We ran r2SCAN+rVV10 on C₂₂H₁₈Cr₂HgO₁₀ [P1̄] and found that its electric field gradient (EFG) Vzz at mercury nuclei is -59.8 ×10²¹ V/m² and its ηQ(Hg) is 0.06. We ran r²SCAN on ZrIrZn intermetallic [Cmcm] and found that its electric field gradient (EFG) Vzz at iridium nuclei is 2.34 ×10²¹ V/m² and its ηQ(Ir) is 0.09. We ran r²SCAN on BaPtGa4 [Pmma] and found that its electric field gradient (EFG) Vzz at platinum nuclei is 6.45 ×10²¹ V/m² and its ηQ(Pt) is 0.60. When pyrochlore La₂Ir₂O₇ is calculated with r²SCAN, the electric field gradient (EFG) Vzz at iridium nuclei is -12.1 ×10²¹ V/m² and the ηQ(Ir) is 0.11. When U₂Ir₂Sn intermetallic [P4/mbm] is calculated with r²SCAN, the electric field gradient (EFG) Vzz at iridium nuclei is 30.5 ×10²¹ V/m², the ηQ(Ir) is 0.61, the size of the Ir NMR quadrupolar coupling CQ is 602 MHz and the highest zero-field quadrupole resonance frequency of the Ir nuclei is 319 MHz. We ran r²SCAN on LaY₂Pt₂AgIn₃ [Amm2] and found that its electric field gradient (EFG) Vzz at platinum nuclei is 41.7 ×10²¹ V/m² and its ηQ(Pt) is 0.08. We ran r²SCAN on KAuCO₃ [Ibca] and found that its electric field gradient (EFG) Vzz at gold nuclei is -21.0 ×10²¹ V/m² and its ηQ(Au) is 0.44. We ran r²SCAN on CuAuGa₂Se₄ (copper gold gallium selenide) [I4̄2m] and found that its electric field gradient (EFG) Vzz at gold nuclei is -4.60 ×10²¹ V/m² and its ηQ(Au) is 0.00.